DFT results

| Crystal | System | Theory | Remark | E_vac − E_VBM [eV] |
|---|---|---|---|---|
| antimony(III) sulfide | nanosheet, +1% biaxial strain in its plane | DFT-PBEsol | - | 5.9 |
| AlSe | sheet | DFT-r2SCAN | - | 6.0 |
| ordered AlSe0.5S0.5 | nanosheet | DFT (LDA) | - | 6.1 |
| SnSb2Te4 | nanosheet, -1.5% biaxial strain in its plane | DFT-r2SCAN | - | 4.8 |
| SnGe5S3Se3 | nanosheet | DFT-PBE | doubtful | 4.5 |
| AgBiCl4 | sheet | DFT-PBEsol | - | 6.2 |
| WCrO6 | sheet, on the lattice of WMoO6 | DFT-PBE | doubtful | 8.5 |
| CdBr2 | sheet | DFT-PBE | - | 7.3 |
| ordered Sn0.5Ge0.5Se | nanosheet, +1% biaxial strain in its plane | revTPSS | doubtful | 4.7 |
| TiHfS2Se2 | nanosheet | DFT-PBE | - | 5.5 |
| SnTiS4 | nanosheet, +1.2% biaxial strain in its plane | DFT-PBE | - | 6.5 |
| PbSnSSe | nanosheet, -0.75% biaxial strain in its plane | DFT (LDA) | doubtful | 4.8 |
| molybdenum(IV) sulfide | nanosheet, on the lattice of MoSe2 | DFT-PBEsol | - | 5.8 |
| Ga2In2SSe3 | nanosheet, +1.2% biaxial strain in its plane | DFT-PBE | doubtful | 6.0 |
| Cr2IBr5 | sheet, -1% biaxial strain in its plane | r²SCAN+rVV10 | doubtful | 6.7 |
| SnGeBi4Te8 | nanosheet, +2% uniaxial strain along a shortest lattice vector | WC | - | 5.0 |
| MoWS3Se | nanosheet | DFT-PBEsol | doubtful | 5.9 |
| In3Se2S | nanosheet, +0.5% biaxial strain in its plane | optB86b-vdW | doubtful | 6.2 |
| GeS | sheet, -0.8% uniaxial strain in its plane, at right angles to a shortest lattice vector | HSE06@PBE | - | 4.8 |
| ordered Hf0.5Zr0.5Se3 | nanosheet, +1% biaxial strain in its plane | LDA+SOC | doubtful | 5.4 |
| Ge5SiP6 | nanosheet, +4.8% biaxial strain in its plane | DFT-PBE | - | 5.6 |
| ordered W0.5Mo0.5Te2 | nanosheet | r²SCAN+SOC | - | 4.7 |
| MoSe2 | sheet | DFT-PBEsol | - | 5.4 |
| MgGeSe2 | nanosheet | DFT-PBEsol | doubtful | 6.6 |